Calculations on the gas-phase reaction Ti(CH3)Cl3 → TiCl3 + CH3 with r²SCAN+rVV10//PBE0-D3(BJ) yield a Δ$_{r}$H(298 K) of 227.7 kJ mol⁻¹.
Calculations on a Cl atom (bonded to 3 Ir of the surface) of the adsorbed product of the step MoO2Cl2 → MoO2Cl* + Cl* on bare Ir(111) (coverage 0.98 per nm²) with r²SCAN+rVV10 (remark: the product may have lower forms) yield a d$_{min}$(Cl_ads–Ir_surf) of 2.46 angstrom, a longest Cl–Ir(surf) bond length of 2.51 angstrom and a z coordinate relative to the highest non-hydrogen atom of the slab without adsorbate of 1.9 angstrom.
Calculations on the gas-phase dissociative ionization e⁻ + Ti(NMe2)(OH)3 → Ti(OH)3⁺ + NMe2 + 2 e⁻ with r²SCAN-D4//ωB97X-D3(BJ) (remark: not checked against measurements) yield a thermochemical onset at 0 K of 10.21 eV.
With r²SCAN+rVV10 on rescaled rev-vdW-DF2 geometries, we obtain for a single O-for-Ti substitution 0.4 Å under the mixed Si–Ti termination of TiSi(210) (axes b < c < a, O relaxes off the site) (remark: the same calculation in rev-vdW-DF2 missed its lab check on pure metals; metastable, as the impurity lies over 1 eV lower away from the site) a ΔE for host + H$_{2}$O(g) → host with O replacing one Ti + H$_{2}$(g) + Ti(s) of 2.02 eV and a segregation energy relative to the equivalent site 5.1 Å below the surface (negative if this site is favored) of -1.51 eV.
Calculations on one Cl2 molecule in densified SiO$_{2}$ glass with rev-vdW-DF2 on r²SCAN+rVV10 geometries (remark: not checked against measurements; the glass is a bond-switching model; for the intact gas, which may also react with the glass; in some cells a lower path may be missing) yield a permeation energy barrier ΔE$_{perm}$ (top of the easiest pathway through the glass, with the free gas as zero), median value for 5 cells of 3.35 eV and an overall diffusion barrier along the optimal minimum-energy path (MEP) through the glass, referenced to the lowest-energy site (5-cell median) of 2.88 eV.
Calculations on $\mathrm{Nb_{Ge}}$ in diamond-cubic germanium (overall spin moment 1 μB when the defect charge is 0, 2 μB when it is -1) with HSE06 (remark: such values missed their lab check) yield a lattice relaxation energy in charge state 0, starting from the relaxed structure of charge state -1 of 0.03 eV, a Huang-Rhys parameter for charge state 0, from the relaxed geometry of charge state -1 of 2.1, a ħω_eff, charge state q = 0, along the 0/-1 configuration coordinate of 15 meV, a lattice relaxation energy in charge state -1, starting from the relaxed structure of charge state 0 of 0.03 eV, a Huang-Rhys parameter for charge state -1, from the relaxed geometry of charge state 0 of 2.1 and a ħω_eff, charge state q = -1, along the 0/-1 configuration coordinate of 15 meV.
With rev-vdW-DF2//r²SCAN+rVV10, we obtain for the reaction Ru(EtCp)* + H2 → RuH(EtCp)* + H* (with that H on an atom that held the fragment) on amorphous Ta2O5 with 4.7 OH per nm², carrying the product of O-H* + Ru(EtCp)2 → O-Ru(EtCp)* + EtCpH (1.27 nm² cell) (remark: not checked against measurements; one patch of a glass that a learned potential made; the adsorbed molecule has a nearly broken bond; the slab has a lower form) a reaction barrier from the adsorbed state of 1.19 eV.
Calculations on the MoSi$_{2}$(10-11) surface reaction MoOI$_{4}$* → MoOI$_{3}$* + I* (hexagonal crystal structure, Si-terminated slab) with harmonic transition-state theory on rev-vdW-DF2 (remark: this method missed its lab check on barriers; the surface itself rearranges; the saddle has no imaginary mode on a rigid slab; the saddle is mainly another motion than the bond's breaking; further bonds break past the saddle) yield a log₁₀(k_−1/s⁻¹), reverse step, per site with θ = 1 for each reacting adsorbate, T = 300 °C of 1.5.
With ωB97X-D3(BJ), we obtain for gaseous Mg(NCO)2⁺ (doublet, cation of: bis(isocyanato)magnesium) a ZPE of 0.686 eV, a lowest harmonic vibrational frequency of 25 1/cm and a highest vibrational frequency in the harmonic approximation of 2363 1/cm.
Calculations on an isolated pair of neutral Na and Zr atoms (lowest electronic state found, relative to the separate atoms) with scalar-relativistic ωB97M-V (remark: not checked against measurements) yield a pair interaction energy at an interatomic distance of 1.1 Å of 57.28 eV, a pair interaction energy at an interatomic distance of 1.2 Å of 39.69 eV, a pair interaction energy at an interatomic distance of 1.3 Å of 27.19 eV, a pair interaction energy at an interatomic distance of 1.4 Å of 18.60 eV, a pair interaction energy at an interatomic distance of 1.5 Å of 12.62 eV and a pair interaction energy at an interatomic distance of 1.6 Å of 8.637 eV.
Calculations on the reaction Si-H* + SiMe3(NMe2) → Si-NMe2* + SiHMe3 (ligand's swap with surface hydrogen) on Si(100)-(2×1), with one H on each dimer atom (1.18 nm² cell) with r²SCAN+rVV10 (remark: not checked against measurements) yield an energy barrier measured from the adsorbed state of 1.57 eV, a transition state energy with respect to the isolated reactants of 1.13 eV, a reverse activation barrier measured from the adsorbed final state of 1.45 eV and an overall activation energy, largest rise from any state to a later one, with desorption included of 1.57 eV.
Calculations on t-phase (P42/nmc) HfO$_{2}$ with Sn dopants on 3.12% of cation sites and non-charge-compensating vacancies on 1.56% of O sites (σ = 0, single SQS configuration, Hf$_{31}$SnO$_{63}$) with PBEsol (remark: the same calculation in r2SCAN+rVV10 missed its lab check; the cell is held, and may deform if free; linear only in small fields; functionals disagree widely) yield a direction-averaged clamped-strain static permittivity of 115.1, a smallest principal static relative permittivity, strain-clamped of 19.6, a middle eigenvalue of the static dielectric tensor at fixed strain of 86.0 and a largest principal static dielectric constant at fixed strain of 239.8.
Calculations on gaseous ZrF4(C2H4) (name: (ethylene)tetrafluorozirconium) with binary-encounter-Bethe (BEB) theory on Hartree-Fock orbitals with an ωB97M-V threshold (remark: not checked against measurements; Hartree-Fock's electronic state may differ from DFT's) yield an electron-impact total ionization cross section (TICS) at 12 eV of 0.0351 Å², an electron-impact total ionization cross section (TICS) at 15 eV of 0.333 Å², an electron-impact total ionization cross section (TICS) at 20 eV of 1.67 Å², an electron-impact total ionization cross section (TICS) at 30 eV of 5.27 Å², an electron-impact total ionization cross section (TICS) at 50 eV of 9.07 Å² and an electron-impact total ionization cross section (TICS) at 70 eV of 10.6 Å².
With transition-state theory on rev-vdW-DF2//r²SCAN+rVV10, we obtain for the reaction [C4H9O]* + Ru(tmm)(CO)3 → [C4H9O]Ru(tmm)(CO)2* + CO (Ru(tmm)(CO)3 = tricarbonyl(trimethylenemethane)ruthenium) at a full inhibitor layer of butanal (bound by butanal + H* → C4H9O*; 3.0 per nm²), less one molecule per cell, on hydroxylated monoclinic ZrO$_{2}$(-111) with 4.5 bridging OH nm⁻² (A = 1.33 nm², P = 10 Pa) (remark: not checked against measurements; an unconfirmed saddle; the separated products may be too high; with estimated vibrations) a log10 of the net rate per site in s⁻¹ at 150 °C, ignoring competing reactions of -16.1, a log10 of the net rate per site in s⁻¹ at 250 °C, ignoring competing reactions of -13.3 and a log10 of the net rate per site in s⁻¹ at 350 °C, ignoring competing reactions of -11.4.
With LAK ΔSCF on r²SCAN geometries, we obtain for an O atom (of a hydroxyl; neighbours Zn at 2.07 Å (which has 4 O), In at 2.17 Å (6 O), In at 2.29 Å (6 O); H at 0.991 Å; 0.99 Å from the defect) at interstitial H (charge -1; as a hydroxyl; nearest metals In at 2.5 Å, In at 2.5 Å, In at 2.8 Å, Zn at 2.8 Å and In at 3.0 Å) in InGaZnO$_{4}$ (amorphous, quench rate = 270 K/ps) (remark: a learned potential made the glass; metals trap two of the electrons, and in HSE06 such forms are almost never as stable as charge +1; without the cell's charged background, about 0.2 eV higher per unit of positive charge) a XPS chemical shift ΔE$_{b}$ of the O 1s level relative to its mean in the defect-free film of 1.35 eV.
With r²SCAN+rVV10, we obtain for the ligand transfer O* + SF4 → O-SF3* + F*, which hands F to a top Cu atom (originally bonded to 1 O) on adsorbate-free Cu$_{2}$O(111) (in-plane supercell area: 1.24 nm2) (remark: not checked against measurements) an E$_{ads}$ before reaction (negative = bound) of -0.99 eV and a reaction energy from the separated reactants to the product, at the best site found of -0.93 eV.